## Ga₂Se₂Te [I4₁md, tetragonal], -4.5% equibiaxial strain in (110)
PBEsol+SOC results
strain energy: 15.75 meV per atom
mean in-plane normal stress in the tension-positive convention: -2.154 GPa

## LaCu₂InO₄ [P3̄m1, trigonal], +1.5% equibiaxial strain in (0001)
DFT (PBEsol) results
strain energy: 3.255 meV per atom
mean in-plane normal stress in the tension-positive convention: 2.165 GPa